compound  symmetry  system  observed  theory  remark  result
ordered AlP0.8As0.2  #82  neutral Al_As, 40-atom cell  -  PBEsol  -  calculated widest gap near the Fermi level 0.365 eV; calculated gap between filled and empty levels 0.184 eV
NbWSe4  Pmma  As substituting for Se (next to 1 Nb and 2 W), 1 in 16  -  PBE+D3(BJ)  -  lattice constant a 12.56 Å; lattice constant b 3.346 Å; lattice constant c 5.803 Å; mean distance from the doped site to its 3 nearest neighbours 2.563 Å; change in volume per atom -0.577 %
Al3MnNi4  #229  -  -  WC  not the ground state  density of states within about 0.4 eV of the Fermi level 0.596 states/eV per atom; spin polarisation near the Fermi level -26.28 %; largest spin moment on one atom 3.113 μB
CsRbClBr  P4/mmm  -  -  SCAN  doubtful: it includes the strain energy of another functional's geometry  energy of mixing from Cs2ClBr and Rb2ClBr in the P4/mmm structure 6.329 meV/atom
ordered Cd0.5Zn0.5S  #156  -  -  PBE+D3  -  calculated smallest direct gap 1.376 eV
Ag3NbS3Te  #160  -  -  PET-OMAD-S (machine-learned potential)  -  volume 27 Å³ per atom
PdSeTe  #156  Cl_Se, 1 in 9  -  LDA  -  substitution energy -0.3 eV
layered hexagonal AlN  P63/mmc  neutral N vacancy, 32-atom cell  -  PBE  doubtful  net spin moment of the cell 0.125 μB; largest spin moment on one atom 0.004 μB
zincblende GaP  -  -  band gap 2.3 eV (p-type)  HSE06@PBE  -  calculated band gap 2.2 eV
AlBGaInN4  #6  -  -  PBE  -  highest zone-centre vibration of the computed cell 1007 cm⁻¹
Mo2ReS4TaTe4  #6  -  -  PBE+D3(BJ)  -  mean distance from Mo to its 2 nearest neighbours 2.406 Å; mean distance from Ta to its 2 nearest neighbours 2.451 Å
ordered CdS0.5Se0.5  #160  (11-20)-oriented surface, 6.3 Å film  -  HSE06@PBE  -  ionization energy 6.3 eV